Compound, Space group, System, Theory, Result
tetragonal TaGe₂, I4/mmm, element: Ta, r2SCAN+rVV10, principal component of the electric field gradient at the tantalum nucleus 3.95 10²¹ V/m²; field-gradient asymmetry (V_xx − V_yy)/V_zz at the Ta nucleus 0.00; magnitude of eQV_zz/h for ¹⁸¹Ta 302.83 MHz; highest ¹⁸¹Ta NQR frequency 64.89 MHz
orthorhombic CoTa₂Si₂, Immm, element: Ta, GGA-PBE, principal component of the electric field gradient at the tantalum nucleus 8.49 10²¹ V/m²; field-gradient asymmetry (V_xx − V_yy)/V_zz at the Ta nucleus 0.66; magnitude of eQV_zz/h for ¹⁸¹Ta 650.80 MHz; highest ¹⁸¹Ta NQR frequency 133 MHz
TaTe4, P4/ncc, -, r2SCAN+rVV10, principal component of the electric field gradient at the tantalum nucleus -19.74 10²¹ V/m²; field-gradient asymmetry (V_xx − V_yy)/V_zz at the Ta nucleus 0.00; highest ¹⁸¹Ta NQR frequency 324.3 MHz; magnitude of eQV_zz/h for ¹⁸¹Ta 1513.2 MHz
tetragonal CoTa₄Si, P4/mcc, -, r2SCAN+rVV10, principal component of the electric field gradient at the tantalum nucleus 11.59 10²¹ V/m²; field-gradient asymmetry (V_xx − V_yy)/V_zz at the Ta nucleus 0.21; highest ¹⁸¹Ta NQR frequency 189.51 MHz; magnitude of eQV_zz/h for ¹⁸¹Ta 888.36 MHz